Calculations on MgCr2V2S8 in Imm2, #44 with DFT-r2SCAN yield a quadrupole coupling size (Cr) of 3.63 MHz, a highest NQR line (Cr) of 1.84 MHz, a field gradient Vzz (V) of -4.04 ×10²¹ V/m², a field gradient's asymmetry (V) of 0.68, a quadrupole coupling size (V) of 5.08 MHz and a highest NQR line (V) of 1.04 MHz. Calculations on Au4Si in Im-3m, #229 with DFT-r2SCAN yield a states at Fermi level with spin-orbit coupling of 0.12 per eV per atom. With DFT-r2SCAN, we obtain for Sc3Zn3O in Fd-3m, #227 an interband ε2 (0.5 eV) of 50, an interband ε2 (0.75 eV) of 37, an interband ε2 (1 eV) of 30, an interband ε2 (1.25 eV) of 34, an interband ε2 (1.5 eV) of 32 and an interband ε2 (2 eV) of 15. Calculations on Ca2CuGe6 in Amm2, #38 with DFT-r2SCAN yield a volume of 20.4 Å³ per atom. Calculations on Li2MnRhO6 in C2, #5 with DFT-r2SCAN yield a distance to the next valence band of its spin of 0.04 eV. Calculations on K2ZrTeSe2 in Cmcm, #63 with r2SCAN+rVV10 yield a mean Bader charge (K) of 0.82 e, a mean Bader charge (Zr) of 1.90 e, a mean Bader charge (Te) of -1.13 e and a mean Bader charge (Se) of -1.21 e. With DFT-r2SCAN, we obtain for Pd2Cu2Au3 in C2/m, #12 an interband ε2 (0.5 eV) of 74, an interband ε2 (0.75 eV) of 32, an interband ε2 (1 eV) of 21, an interband ε2 (1.25 eV) of 21, an interband ε2 (1.5 eV) of 19 and an interband ε2 (2 eV) of 14. With r2SCAN+rVV10, we obtain for La8As3Se4S in R-3m, #166 a volume of 28.3 Å³ per atom. With DFT-r2SCAN, we obtain for BaY4Ag5 in P4/mmm a field gradient Vzz (Ba) of -14.4 ×10²¹ V/m², a field gradient's asymmetry (Ba) of 0.00, a quadrupole coupling size (Ba) of 82.2 MHz and a highest NQR line (Ba) of 41.1 MHz. With DFT-r2SCAN, we obtain for PuCu6Al6 in Immm, #71 a formation energy of -0.34 eV per atom. Calculations on MgIr4B3 in Pmmm with DFT-r2SCAN yield an interband ε2 (0.5 eV) of 35, an interband ε2 (0.75 eV) of 15, an interband ε2 (1 eV) of 14, an interband ε2 (1.25 eV) of 17, an interband ε2 (1.5 eV) of 15 and an interband ε2 (2 eV) of 12. Calculations on K2CaPu3O12 in C2/m, #12 with DFT-r2SCAN yield an effective density of valence states at 300 K of 1.2e+21 per cm³, a distance to the next valence band of its spin of 0.29 eV and a distance to the valence top of the other spin of 0.52 eV. With DFT-r2SCAN, we obtain for Ba11Bi9O30 in P-1, #2 a volume of 16.8 Å³ per atom. Calculations on MgMnMo2N4 in P2/c with DFT-r2SCAN yield a bulk over shear modulus of 1.69, a longitudinal sound speed of 8.17 km/s, a transverse sound speed of 4.70 km/s, a mean sound speed of 5.22 km/s, a Debye temperature of 723 K and a minimum lattice thermal conductivity of 2.1 W/(m K). Calculations on Zr3Pd3Sb4 in I-43d, #220 with DFT-r2SCAN yield an electron effective mass of 0.47 electron masses. With r2SCAN+U, we obtain for NiCr3O6 in R3 a largest spin moment within a sphere of 2.36 μB. With DFT-r2SCAN, we obtain for Re6IrPd in P-6m2, #187 a colour CIELAB (L*) of 79, a colour CIELAB (a*) of 1, a colour CIELAB (b*) of -3 and a colour CIELAB (C*) of 4. Calculations on CaMg3Ga in P21/m, #11 with DFT-r2SCAN yield a bulk modulus of 38 GPa. Calculations on Cs2NbBr4F2 in C2/m, #12 with r2SCAN+rVV10 shifted to the HSE06 gap yield a theoretical onset above band gap of 0.50 eV, an onset of direct absorption at 10 per μm of 3.15 eV, a direct absorption at 589 nm of 0.00 per μm and an efficiency of an ideal solar cell 0.5 μm thick by direct absorption of 1.4 %. With DFT-r2SCAN, we obtain for Ca2NiPt4Si3 in P-4m2 a magnetic moment of 0.04 μB per atom. Calculations on Rb2PdVS4 in Fddd, #70 with r2SCAN+rVV10 yield a volume of 26.1 Å³ per atom. Calculations on Rh2AsO6 in Pnnm, #58 with DFT-r2SCAN yield a density of 6.66 g/cm³. Calculations on C5H4O3 in P212121 with r2SCAN+rVV10 shifted to the HSE06 gap yield a refractive index at long wavelengths of 1.66, an electronic permittivity of 2.77, a refractive index at 589 nm of 1.69, a birefringence at long wavelengths of 0.092, a birefringence at 589 nm of 0.089 and a Abbe number of 31. With r2SCAN+U, we obtain for NaCu2UBr8 in P-1, #2 a sizes of spin moments (with spin-orbit coupling, Cu) of 0.32 μB and a sizes of spin moments (with spin-orbit coupling, U) of 1.81 μB. With r2SCAN+rVV10, we obtain for Na2PuBr2Cl4 in C2/m, #12 a hole mass (along b) of 1.1 m_e, a hole mass (at 3° from a) of 1.9 m_e and a hole mass (at 3° from the normal to the ab plane) of 17 m_e. With r2SCAN+U+rVV10, we obtain for RbScVBr6 in P-31c, #163 an energy above hull of 35 meV/atom and a density of 3.60 g/cm³. With r2SCAN + spin-orbit coupling, we obtain for APP-II (NH4PO3) a valence spin splitting of 1 meV and a conduction spin splitting of 0.00 meV. With DFT-r2SCAN, we obtain for Ba6MgAl in I4/mmm, #139 a nearest neighbours (Ba–Al) of 3.67 Å, a nearest neighbours (Ba–Mg) of 3.67 Å and a nearest neighbours (Ba–Ba) of 4.20 Å. With DFT-r2SCAN, we obtain for Ca3Au2Ge in Cmmm a permittivity at 633 nm (ε1) of -7.4 and a permittivity at 633 nm (ε2) of 9.3. Calculations on RbBePaSe4 in P21/m, #11 with r2SCAN+rVV10 yield a band centre from the valence band top (filled shells, Se 4p) of -2.47 eV. With r2SCAN shifted to the HSE06 gap, we obtain for Rb2PbNpO6 in Fm-3m, #225 a refractive index at long wavelengths of 2.24, an electronic permittivity of 5.04, a refractive index at 589 nm of 2.38, an onset of direct absorption at 1 per μm of 2.94 eV, a theoretical onset above band gap of 0.49 eV and an onset of direct absorption at 10 per μm of 3.22 eV. With DFT-r2SCAN, we obtain for Mg4Pt2Ga3 in C2/m a theoretical band gap with spin-orbit coupling of 0.00 eV.